First-principles data

Q: What does G0W0 from r2SCAN give for ordered K2.5Na0.5P [P-6m2, No. 187]?
A: The lowest direct QP gap from one-shot GW starting from r2SCAN is 1.16 eV and the direct QP gap minus fundamental QP gap (G_0W_0 from r2SCAN) is 0.15 eV.